Task: estimate the AM05 result for a neutral Ta vacancy (site 1 of 3) in Ta3MoC2 [P3m1] (24-atom cell, from the pure elements) (remark: doubtful: it includes the strain energy of another functional's geometry).
Answer: formation energy 5.39 eV